Simulation summary

We ran r2SCAN + spin-orbit coupling on gamma-GaSe and found that its intrinsic Seebeck coefficient along the a axis at 900 K is -677 uV/K and its undoped c-axis Seebeck coefficient at 900 K is 396 uV/K.
We ran r2SCAN+U on Ba<sub>4</sub>FeTaO<sub>8</sub> (Cmmm, #65) (300 K) and found that its cutoff frequency for 50% of the phonon heat transport in 100 nm grains is 65 cm-1 and its cutoff frequency for 90% of the phonon heat transport in 100 nm grains is 270 cm-1.